First-principles data

compound	space group	case	theory	remark	engineering tensile strain at the peak stress [%]
cubic NaCl (table salt)	Fm3̄m, no. 225	in tension along [110], other stresses relaxed	RPBE	not checked against measurements; in r2SCAN an instability sets in before the peak	25
cubic RhAl (rhodium aluminide)	Pm3̄m, no. 221	in tension along [110], other stresses relaxed	RPBE	not checked against measurements; in r2SCAN an instability sets in before the peak	22.5
Ti2N	P42/mnm	anti-rutile-type structure, in tension along [100], other stresses relaxed	PBEsol	not checked against measurements	27.5
orthorhombic Ni₂Si (dinickel silicide)	Pnma, no. 62	Co2Si-type structure, axes b < a < c, in tension along [001], other stresses relaxed	r2SCAN	not checked against measurements	18.8